DFT results

| formula | space group | system | method | remark | single stable charge state of the dopant [e] |
|---|---|---|---|---|---|
| rutile MgF2 | P42/mnm | Ca on Mg's site | r2SCAN with HSE06 band edges | - | 0.00 |
| ordered In0.25Al0.75P | P-43m, No. 215 | P-site N (N(P)), an ordered alloy | r2SCAN with HSE06 band edges | - | 0.00 |
| GaAlSb2 | P-4m2 | interstitial Ar, an ordered alloy | DD-RSH-CAM | a lower state may be missing; this method missed its lab check | 0.00 |
| rock-salt PbSe | Fm-3m, No. 225 | Pd at an interstitial site (Pd(i)) | r2SCAN+rVV10 with HSE06 band edges | a lower state may be missing; a further charge may be stable; this method missed its lab check | 0.00 |
| ordered Ga0.25Al0.75P | P-43m, No. 215 | P-site Sb (Sb(P)), an ordered alloy | HSE06 | - | 0.00 |
| stibnite Sb2S3 | Pnma, No. 62 | K at an interstitial site (K(i)) | DD-RSH-CAM | the carriers may be the host's own; a lower state may be missing; a further charge may be stable; this method missed its lab check | 1 |
| rhombohedral LaAlO3 | - | Al-site Sc (Sc(Al)) | r2SCAN with HSE06 band edges | - | 0.00 |